Calculated properties

monoclinic ordered Sc₀.₅In₀.₅N (C2/c) / PBE / mass density 6.332 g cm⁻³ / ⟨dNN⟩ 2.264 angstrom / a 11.32 angstrom / lattice parameter b 6.516 angstrom / unit cell dimension c 5.653 angstrom / angle β between the conventional lattice vectors a and c 109.1 deg
AlNbC2 (P-6m2) / PBEsol / mass density 4.908 g cm⁻³ / ⟨dNN⟩ 2.063 angstrom / a 3.574 angstrom / unit cell dimension c 4.402 angstrom / mean Al-site bond distance (CN = 5) 2.118 angstrom
tetragonal AlNbO₄ (P4̄m2) / PBE / mass density 5.052 g cm⁻³ / ⟨dNN⟩ 1.909 angstrom / a 3.403 angstrom / unit cell dimension c 5.219 angstrom / mean Al-site bond distance (CN = 4) 1.911 angstrom
rhombohedral WTeO₆ (R3̄) / PBEsol / mass density 6.943 g cm⁻³ / ⟨dNN⟩ 1.902 angstrom / a 5.074 angstrom / unit cell dimension c 13.11 angstrom
Ga2BP3 (P3m1) / PBEsol / mass density 3.924 g cm⁻³ / ⟨dNN⟩ 2.156 angstrom / a 3.631 angstrom / unit cell dimension c 9.015 angstrom / mean B-site bond distance (CN = 4) 2.123 angstrom
cubic Ho₃ScN₄ (Pm3̄m) / PBEsol (remark: not the ground state) / mass density 9.363 g cm⁻³ / ⟨dNN⟩ 2.364 angstrom / a 4.728 angstrom / mean Sc-site bond distance (CN = 6) 2.364 angstrom
orthorhombic ordered GaP₀.₂₅Sb₀.₇₅ (Pmm2) / r2SCAN / mass density 5.294 g cm⁻³ / ⟨dNN⟩ 2.514 angstrom / a 4.217 angstrom / lattice parameter b 8.443 angstrom / unit cell dimension c 5.948 angstrom / mean Ga-site bond distance (CN = 4) 2.585 angstrom
rhombohedral ZnRhP₂ (R3m) / PBEsol / mass density 5.200 g cm⁻³ / ⟨dNN⟩ 2.261 angstrom / a 3.763 angstrom / unit cell dimension c 17.99 angstrom / mean Rh-site bond distance (CN = 4) 2.244 angstrom